formula, system, method, remark, result
α-AlF3(01-12) at its sixfold site, "ligand transfer F* + SiHCl(CH3)2 → Cl* + SiHF(CH3)2, which hands Cl to a top Al atom (originally bonded to 6 F), 1.92 nm² cell", HSE06-D3(BJ)//r2SCAN+rVV10, not checked against measurements, "energy of the deepest well located, relative to the separated reactants -1.62 eV; energy change from the most tightly bound state found to the separated products 1.57 eV"
fivefold-coordinated site on GaF3(01-12), "ligand transfer F* + SOCl2 → Cl* + SOFCl, which hands Cl to a top Ga atom (originally bonded to 5 F), 2.01 nm^2 surface supercell", r2SCAN+rVV10, not checked against measurements, "energy of the deepest well located, relative to the separated reactants -1.60 eV"
"fluorinated α-Al2O3(0001), with 10.2 F per nm²", "ligand transfer F* + Al(CH3)3 → CH3* + AlF(CH3)2, which hands CH3 to a top Al atom (originally bonded to 2 O and 2 F), 1.37 nm² cell", r2SCAN+rVV10, not checked against measurements; the starting site has a lower form, "energy of the deepest well located, relative to the separated reactants -2.44 eV; energy change from the most tightly bound state found to the separated products 2.00 eV"
SnF4(001), "ligand transfer F* + Ga(CH3)3 → CH3* + GaF(CH3)2, which hands CH3 to a top Sn atom (originally bonded to 6 F), 1.65 nm² cell", rev-vdW-DF2//r2SCAN+rVV10, not checked against measurements, "energy of the deepest well located, relative to the separated reactants -2.45 eV; energy change from the most tightly bound state found to the separated products 1.11 eV"
fluorinated β-Ga2O3(010) with 11.6 F/nm², "ligand transfer F* + Al(CH3)3 → CH3* + AlF(CH3)2, which hands CH3 to a top Ga atom (originally bonded to 3 F and 2 O), 1.37 nm^2 surface supercell", r2SCAN+rVV10, "not checked against measurements; the surface is metastable, as it has a lower form", "energy of the deepest well located, relative to the separated reactants -3.66 eV; energy change from the most tightly bound state found to the separated products 2.54 eV"
ZnF2(110) facet, "ligand transfer F* + BBr3 → Br* + BFBr2, which hands Br to a top Zn atom (originally bonded to 5 F), 1.65 nm^2 surface supercell", rev-vdW-DF2//r2SCAN+rVV10, not checked against measurements, "energy of the deepest well located, relative to the separated reactants -1.78 eV"
amorphous HfOF2, "ligand transfer F* + SiHCl(CH3)2 → Cl* + SiHF(CH3)2, which hands Cl to a top Hf atom (originally bonded to 6 F), 1.39 nm² cell", ωB97M-V//r2SCAN+rVV10, not checked against measurements; one site of one small amorphous model, "energy of the deepest well located, relative to the separated reactants -1.43 eV; energy change from the most tightly bound state found to the separated products 1.30 eV"
"fluorinated wz-ZnO(10-10), 11.9 F nm⁻²", "ligand transfer F* + SiBr(CH3)3 → Br* + SiF(CH3)3, which hands Br to a top Zn atom (originally bonded to 4 F and 1 O), 1.34 nm^2 surface supercell", ωB97M-V//r2SCAN+rVV10, "not checked against measurements; the surface is metastable, as it has a lower form", "energy of the deepest well located, relative to the separated reactants -1.97 eV; energy change from the most tightly bound state found to the separated products 0.81 eV"
LaF3(0001) facet, "ligand transfer F* + BBr3 → Br* + BFBr2, which hands Br to a top La atom (originally bonded to 9 F), 1.33 nm^2 surface supercell", rev-vdW-DF2//r2SCAN+rVV10, not checked against measurements, "energy of the deepest well located, relative to the separated reactants -1.95 eV; energy change from the most tightly bound state found to the separated products 1.16 eV"
"fluorinated m-HfO2(-111), F areal density 18.3 × 10¹⁴ cm⁻²", "ligand transfer F* + TiCl4 → Cl* + TiFCl3, which hands Cl to a top Hf atom (originally bonded to 5 F and 3 O; already with 2 Cl in place of as many F; already 2.8 Å from its original site), 1.31 nm^2 surface supercell", ωB97M-V//r2SCAN+rVV10, "not checked against measurements; the starting surface has a lower form; the surface is metastable, as it has a lower form", "energy of the deepest well located, relative to the separated reactants -1.60 eV; energy change from the most tightly bound state found to the separated products 1.74 eV"
InF3(01-12), "ligand transfer F* + Al(C2H5)3 → C2H5* + AlF(C2H5)2, which hands C2H5 to a top In atom (originally bonded to 6 F), 1.17 nm² cell", rev-vdW-DF2//r2SCAN+rVV10, not checked against measurements, "energy of the deepest well located, relative to the separated reactants -3.16 eV; energy change from the most tightly bound state found to the separated products 2.31 eV"
amorphous form of AlOF, "ligand transfer F* + SiHCl(CH3)2 → Cl* + SiHF(CH3)2, which hands Cl to a top Al atom (originally bonded to 4 F and 2 O), 1.39 nm^2 surface supercell", r2SCAN+rVV10, not checked against measurements; one site of one small amorphous model; the starting site has a lower form, "energy of the deepest well located, relative to the separated reactants -1.45 eV; energy change from the most tightly bound state found to the separated products 1.39 eV"